A-type lanthana, N-F pair (N<sub>O</sub>–F<sub>O</sub>), net charge 0, on 6-fold O (O–La distance 2.73 Å) and 4-fold O (O–La distances 2.37 to 2.45 Å) sites by DFT-r2SCAN => net Bader charge of one lanthanum atom located 3.7 Å from the centre of the defect 2.02 e, mean Bader charge on 2 La atoms at 4.0 Å from the defect centre 2.09 e, mean Bader charge on 2 O atoms at 4.6 Å from the defect centre -1.37 e, net Bader charge of one oxygen atom located 4.8 Å from the centre of the defect -1.36 e, net Bader charge of one oxygen atom located 6.1 Å from the centre of the defect -1.36 e, net Bader charge of one lanthanum atom located 6.6 Å from the centre of the defect 2.09 e